Simulation summary

lutetium tungstate (space group R32); hybrid DFT (HSE06); theoretical band gap 5.62 eV